wurtzite gallium mononitride (P6₃mc), N_Ga defect, charge +3, spin 1/2, about Cs symmetry, nucleus: Ga with 4 N at 1.94 to 1.96 Å, 4.73 Å from the atom with the most spin, mean of 2 alike | PBEsol on HSE06 geometries (remark: the sign means little, as η is near 1) | ⁶⁹Ga quadrupolar coupling constant CQ: -3.91 MHz